Computed values

Within DFT-HSE06, Cs3SrCu2Br9 (P-3m1) is found to have a calculated lowest direct bandgap of 0.64 eV.
Within DFT-HSE06, CuAu-I ordered InGaAs2 is found to have a calculated lowest direct bandgap of 0.71 eV, a calculated Eg^SOC of 0.58 eV and a calculated lowest direct bandgap including spin-orbit interaction of 0.58 eV. Experiment gives Ga0.5In0.5As (alloy, F-43m) a band gap of 0.72 eV (polycrystal, 300 K, direct, n = 5e16 to 2.5e18 cm-3, photoconductivity) and a band gap of 0.75 eV.
Within DFT-HSE06, trigonal At1 K1 O6 Pt1 (P312) is found to have a calculated lowest direct bandgap of 2.34 eV, a calculated Eg^SOC of 1.99 eV and a calculated lowest direct bandgap including spin-orbit interaction of 2.10 eV.
TiFeIrGa (F-43m) was studied in DFT-HSE06, where its calculated lowest direct bandgap equals 0.93 eV.
rhombohedral Cl6 Li2 Mn1 Sr1 (R3) was studied in DFT-HSE06, where its calculated lowest direct bandgap equals 5.95 eV.
Within DFT-HSE06, monoclinic Cl2 F6 Rb3 Ta1 (C2/m) is found to have a calculated lowest direct bandgap of 4.96 eV, a calculated Eg^SOC of 4.85 eV and a calculated lowest direct bandgap including spin-orbit interaction of 4.85 eV.
Within r²SCAN+rVV10, orthorhombic Cd1 Cs1 Ho1 Te3 (Cmcm) (remark: 4f levels left out) is found to have a calculated lowest direct bandgap of 1.89 eV, a calculated Eg^SOC of 1.58 eV and a calculated lowest direct bandgap including spin-orbit interaction of 1.63 eV.
Within DFT-HSE06, AgIn3P2Se2 (P-4m2) is found to have a calculated lowest direct bandgap of 0.94 eV and a calculated Eg^SOC of 0.91 eV.
BaSnI4 (C2/m) was studied in DFT-HSE06, where its calculated lowest direct bandgap equals 3.00 eV, its calculated Eg^SOC equals 2.61 eV and its calculated lowest direct bandgap including spin-orbit interaction equals 2.83 eV.
Within DFT-HSE06, tetragonal K1 O4 Os1 Sr1 (I4mm) is found to have a calculated lowest direct bandgap of 2.28 eV.
monoclinic Bi1 Mn1 O6 Te1 (P21/c) was studied in DFT-HSE06, where its calculated lowest direct bandgap equals 2.97 eV and its calculated Eg^SOC equals 2.86 eV.
Within DFT-HSE06, orthorhombic perovskite YCoO3 is found to have a calculated lowest direct bandgap of 3.18 eV and a calculated Eg^SOC of 3.17 eV.
monoclinic Co1 La2 Mn1 O6 (C2/m) was studied in DFT-HSE06, where its calculated lowest direct bandgap equals 3.01 eV.
cubic Ag1 Mg1 P1 (F-43m) was studied in DFT-HSE06, where its calculated lowest direct bandgap equals 0.74 eV and its calculated Eg^SOC equals 0.70 eV.
trigonal Mo1 Se4 Te2 W2 (P3m1) was studied in r²SCAN+rVV10, where its calculated lowest direct bandgap equals 0.52 eV and its calculated Eg^SOC equals 0.29 eV.
Cd3PCl3 (P-3m1) was studied in DFT-HSE06, where its calculated lowest direct bandgap equals 3.07 eV and its calculated Eg^SOC equals 2.92 eV. In experiments on Cd3PCl3 (phase not stated), the optical gap is 2.7 eV (UV-visible absorption).
Within DFT-HSE06, C2H7N4SBr (P-1) is found to have a calculated lowest direct bandgap of 4.43 eV and a calculated Eg^SOC of 4.21 eV.
Within DFT-HSE06, orthorhombic Ce3 Nb1 O7 (Cmcm) is found to have a calculated lowest direct bandgap of 2.06 eV.
monoclinic Ge5 Se4 Te1 (C2/m) was studied in DFT-HSE06, where its calculated lowest direct bandgap equals 0.34 eV, its calculated Eg^SOC equals 0.30 eV and its calculated lowest direct bandgap including spin-orbit interaction equals 0.30 eV.
Within DFT-HSE06, BaSrAg2Te2F2 (P4mm) is found to have a calculated lowest direct bandgap of 2.29 eV, a calculated Eg^SOC of 2.04 eV and a calculated lowest direct bandgap including spin-orbit interaction of 2.04 eV.
Within r²SCAN+rVV10, tetragonal Bi1 La1 O1 Te2 (P4/nmm) is found to have a calculated lowest direct bandgap of 0.79 eV and a calculated Eg^SOC of 0.16 eV.
Within r²SCAN+rVV10, trigonal S2 Se2 Te2 W3 (P3m1) is found to have a calculated lowest direct bandgap of 0.15 eV and a calculated Eg^SOC of 0.00 eV.
monoclinic C5H6OS (P21/c) was studied in r²SCAN+rVV10, where its calculated lowest direct bandgap equals 3.76 eV.
cubic Ba2 Ni1 O6 Pu1 (Fm-3m) was studied in DFT-HSE06, where its calculated lowest direct bandgap equals 2.54 eV.